HSE06 hybrid DFT predicts that a pair made of tantalum substituting for hafnium and yttrium substituting for hafnium in polar orthorhombic hafnium oxide (Pca21) (remark: some electrons of Ta_Hf–Y_Hf(-3) may be the host's own) has a metastable (−2/−3) charge transition level above the VBM of 5.31 eV and a metastable (−2/−3) charge transition level below the CBM of 0.78 eV. r2SCAN meta-GGA gives a pair made of scandium substituting for hafnium and strontium substituting for hafnium in monoclinic ordered Hf0.5Zr0.5O2 (Pc) (ordered arrangement of the alloy atoms) a metastable (−1/−2) charge transition level above the VBM of 0.82 eV and a metastable (−2/−3) charge transition level above the VBM of 0.72 eV. r2SCAN meta-GGA gives Sr on Zr's site in monoclinic ZrO2 (P21/c) (remark: the host may rearrange around Sr_Zr(0)) a metastable (+1/0) charge transition level above the VBM of -0.39 eV and a metastable (0/−1) charge transition level above the VBM of 0.61 eV. r2SCAN meta-GGA predicts that a pair made of an oxygen vacancy and a hydrogen interstitial in β-gallium oxide (remark: the atom fills the vacancy) has a metastable (+2/+1) charge transition level above the VBM of 0.59 eV. r2SCAN meta-GGA predicts that F on O's site next to Hf on Al's site in theta-Al2O3 (C2/m) has a metastable (+2/+1) charge transition level above the VBM of 3.94 eV and a metastable (+1/0) charge transition level above the VBM of 4.00 eV.